## silylated SiO2 (α-cristobalite, (101) face) with 2.4 –OSi(CH₃)₃ and 2.4 residual OH per nm², N atom (in a molecule with no bond to the surface; bonded to 2 H and C; accepting an H bond from O, donating 2 H bonds to O) of intact adsorbed aniline, at a coverage of 0.61/nm²
PBEsol ΔSCF on r2SCAN+rVV10 geometries results
remark: not checked against measurements; one of several forms of this termination
shift in nitrogen 1s binding energy from that of nitrogen bonded to 2 H and C in gaseous aniline: -1.39 eV